HSE06 on r2SCAN+rVV10 geometries predicts that perovskite SrTiO3 with 1 Ba for Sr in 4 formula units (stress-free) (remark: not checked against measurements; a lower form of the perovskite cell exists) has an energy relative to 0.75 perovskite SrTiO3 + 0.25 perovskite BaTiO3 of 21.5 meV per formula unit.
r2SCAN meta-GGA gives an interstitial Ni solute atom in hydrogenated amorphous silicon carbonitride SiCN:H (39% H) (charge state +3, averaged over the lowest-energy site in each cell) (remark: the glass is a bond-switching model; charge or spin leaves the guest in some cells) a Bader charge of Ni of 0.88 e and a net spin moment of 1 μB.
r2SCAN meta-GGA gives the V_O+H complex in a-GaZnO with Ga:Zn = 1:5 (defect charge +1, three Zn–H bonds of 1.66, 1.74 and 2.12 Å, nearest O at 2.80 Å from H) (remark: a learned potential made the glass; this method's wavenumbers just missed their lab check) a highest harmonic wavenumber of H of 1474 cm-1 and a Bader charge of H of -0.44 e.
r2SCAN ΔSCF predicts that a Na-on-In substitution (Na_{In}) in bixbyite In2O3 (charge 0, on the In site with 6 O at 2.13 to 2.23 Å, atom: O with 1 O at 1.51 Å, 1 Na at 2.22 Å and 2 In at 2.29 to 2.32 Å, 2.2 Å from the defect) (remark: such values missed their lab check) has a core-level O 1s binding-energy shift (relative to the perfect crystal) of 1.86 eV, an initial-state part of the O 1s shift (relative to the perfect crystal) of 1.63 eV and a final-state (screening) part of the O 1s shift (relative to the perfect crystal) of 0.23 eV.
optB88-vdW//rev-vdW-DF2 predicts that the reaction Mo(Cp)* + H* → Mo* + CpH* on Si-terminated Mo3Si(110) (remark: this method puts whole depositions too far uphill) has a reaction energy (each species adsorbed separately) of 1.72 eV.
ωB97M(2)//PBE0-D3(BJ) gives gaseous RuCl2(CO)3 (10 Pa in N2 diluent (100 Pa)) (remark: not checked against measurements) a log10 of the equilibrium fraction of formula units that are monomers (100 °C) of -9.1, a log10 of the equilibrium fraction of formula units that are monomers (200 °C) of -5.6, a log10 of the equilibrium fraction of formula units that are monomers (300 °C) of -3.3 and a log10 of the equilibrium fraction of formula units that are monomers (400 °C) of -1.7.
r2SCAN meta-GGA predicts that layered hexagonal (held flat) Al0.83Sc0.17N with Gd on 4.17% of the cation sites (stress-free, one quasi-random Al38Sc8Gd2N48 cell) (remark: not checked against measurements) has an energy relative to the wurtzite phase of 183.3 meV per formula unit.
HSE06 on r2SCAN+rVV10 geometries gives rock salt GaN with Lu on 25% of the cation sites (stress-free, one quasi-random Ga36Lu12N48 cell) (remark: this method missed its lab check) a computed band gap (counting any defect levels) of 2.49 eV.
ωB97M-V//ωB97X-D3(BJ) gives the gas-phase dissociation SiCl3(OPh) → SiCl3 + OPh (remark: not checked against measurements) a bond dissociation energy at 0 K of 4.24 eV.
r2SCAN+rVV10 predicts that centrosymmetric orthorhombic (Pbcn) Hf0.5Zr0.5O2 with Ce dopants on 6.25% of the metal sites (on a (001) polar-phase template at 0% epitaxial strain, in its own energetically favored orientation, one Hf15Zr15Ce2O64 quasirandom configuration) has an effective coordination number of Ce of 5.9, a mean bond length of Ce of 2.246 Å, an effective coordination number of Hf of 5.9, a mean bond length of Hf of 2.094 Å, an effective coordination number of Zr of 5.8 and a mean bond length of Zr of 2.106 Å.
r2SCAN meta-GGA gives an O atom (bonded to 1 In, 1 Ga and 1 Zn; 3.13 Å from the defect) at an O vacancy (charge 0; the missing O was bonded to 1 In, 1 Ga and 1 Zn; nearest metals In at 1.6 Å, Ga at 1.7 Å, Zn at 1.8 Å, In at 3.7 Å and Zn at 4.0 Å) in low-density non-crystalline InGaZnO4 (mass density 4.75 g/cm³) (remark: not checked against measurements; a learned potential made the glass; with the core hole its sign may differ) an initial-state O 1s binding-energy shift (relative to its element's mean in the defect-free film) of -0.26 eV and an initial-state O 1s binding-energy shift (relative to the same atom without the defect) of 0.22 eV.
rev-vdW-DF2 predicts that orthorhombic Ta5B6 (Cmmm) has a shortest B-B distance of 1.796 Å, a shortest B-Ta distance of 2.366 Å and a shortest Ta-Ta distance of 2.908 Å.
B2GP-PLYP-D3(BJ)//ωB97X-D3(BJ) predicts that the gas-phase dissociative ionization e⁻ + i-C3F7I → CF3CFICF2⁺ + F + 2 e⁻ (parent molecule: heptafluoro-2-iodopropane) (remark: this method's mean absolute error is over its lab check's limit) has a thermochemical threshold energy at 0 K of 13.41 eV.
DD-PBE0 on r2SCAN geometries predicts that an interstitial Bi solute atom in hydrogenated amorphous silicon carbonitride SiCN:H (39% H) (charge state 0, averaged over the lowest-energy site in each cell) (remark: not checked against measurements; the glass is a bond-switching model; the glass settled further in some cells) has a solution energy (against a free Bi atom) of -0.50 eV.
LAK on r2SCAN geometries predicts that a Zn atom (neighbours O at 1.93, 2.00, 2.15 and 2.17 Å; H at 1.73 Å; nearest metal Ga at 2.74 Å; 1.73 Å from the defect) at an O vacancy holding one H (charge 0; as H on metal; the missing O was bonded to 2 Ga and 1 Zn; nearest metals Ga at 1.8 Å, Zn at 2.0 Å, Ga at 2.4 Å, Zn at 2.5 Å and Zn at 3.1 Å) in amorphous In-Ga-Zn-O (In:Ga:Zn = 1:3:6) (remark: not checked against measurements; a learned potential made the glass; it may ionize in a larger cell; the isotropic part lacks core polarization; this form is never the stable one in HSE06) has an isotropic ⁶⁷Zn hyperfine coupling of 68.9 MHz, a principal ⁶⁷Zn hyperfine value (smallest in size) of 64.5 MHz, a principal ⁶⁷Zn hyperfine value (middle in size) of 64.8 MHz and a principal ⁶⁷Zn hyperfine value (largest in size) of 77.2 MHz.
DFT (PBEsol) predicts that antipolar orthorhombic (Pbca) Hf0.5Zr0.5O2 with Ce on 12.5% of the cation sites (stress-free, one quasi-random Hf14Zr14Ce4O64 cell) (remark: not checked against measurements) has an energy relative to the polar Pca21 phase of -4.2 meV per formula unit.
ωB97M-V//ωB97X-D3(BJ) gives loss of F⁻ from gaseous CF3COF⁻ to give CF3CO (parent molecule: trifluoroacetyl fluoride) (remark: not checked against measurements) a dissociation energy at 0 K of 2.28 eV.
HSE06 hybrid DFT predicts that a near-interface O vacancy in SiO2/4H-SiC(11-20) (0.6 Å into the amorphous SiO2 from interface 2, at a site bonded to 1 C + 1 Si, Fermi level at the VBM of 4H-SiC, against O2 molecules) (remark: one site in one model; not checked against measurements) has a formation energy (charge +2) of 2.26 eV, a formation energy (charge +1) of 1.95 eV and a formation energy (charge 0) of 3.05 eV.
rev-vdW-DF2 gives solid Ga(C4H11N)(Me)Cl2 (C4H11N has SMILES CC(C)(C)N) (molecular crystal, space group P212121, 4 formula units per primitive cell, hypothetical packing copied from the Al analogue) a density of 1.600 g/cm³, a shortest lattice constant of 6.190 Å, a middle lattice constant of 10.145 Å, a longest lattice constant of 15.122 Å and a lowest optical phonon wavenumber at Γ of 23 cm-1.
transition-state theory on rev-vdW-DF2//r2SCAN+rVV10 predicts that the reaction O-H* + MoCl5 → O-MoCl4* + HCl at a full inhibitor layer of pinacolborane (bound by HBpin + H* → BC6H12O2* + H2; 2.8 per nm²) on amorphous SiO2 surface bearing 4.1 OH groups per nm² (1.45 nm² supercell, gas pressure 10 Pa) (remark: not checked against measurements; one patch of a glass that a learned potential made; the reference layer relaxed to a lower form; the slab has a lower form; with estimated vibrations) has a log10 of the rate constant of the reaction from the adsorbed state in s⁻¹ (400 °C) of -6.4.
ωB97M-V//ωB97X-D3(BJ) predicts that the gas-phase electron-impact dissociative ionization AsO2H + e⁻ → O⁺ + As(O)H + 2e⁻ (remark: not checked against measurements) has a thermochemical threshold energy at 0 K of 17.24 eV.
r2SCAN+rVV10//rev-vdW-DF2 gives an adlayer of cymene on Ru(10-15) (1.69 nm² cell, cymene: p-cymene) (remark: not checked against measurements) a mean adsorption energy per adsorbate (negative if bound) (0.6 per nm²) of -3.37 eV, a mean adsorption energy per adsorbate (negative if bound) (1.2 per nm²) of -3.06 eV, a mean adsorption energy per adsorbate (negative if bound) (1.8 per nm²) of -2.91 eV and a mean adsorption energy per adsorbate (negative if bound) (2.4 per nm²) of -2.35 eV.
r2SCAN ΔSCF on r2SCAN+rVV10 geometries gives a surface Hf atom (bonded to 3 O and 4 F, and to O of the adsorbate; 2.1 Å below the adsorbate-free surface's top heavy atom) beside intact adsorbed MoO2Cl2 on fluorinated monoclinic HfO2(-111) surface (18.3 F/nm²) (coverage = 0.76/nm2) (remark: its lab check passed, but had no case like this; the surface is metastable, as it has a lower form; its calibration, in a metal, may not carry over; a bond of the surface opens; less sure for a transition metal in a compound) a core-level Hf 4f7/2 binding energy (from the vacuum level of the adsorbate-free surface, calibrated to one measured line) of 24.72 eV.
r2SCAN+rVV10 gives the etch step (*C)2SiF2 + HF(g) → (*C)SiF3 + *CH (HF breaking the Si-C back bond; once the site has reacted with 1 HF) on 4H-SiC(0001), with one H on each top Si atom (0.98 nm² cell) (remark: this method missed its lab check on barriers; on the hexagonally stacked one of this polytype's two terraces) an activation barrier (from the adsorbed state) of 2.04 eV and a transition-state energy (relative to the separated reactants) of 1.83 eV.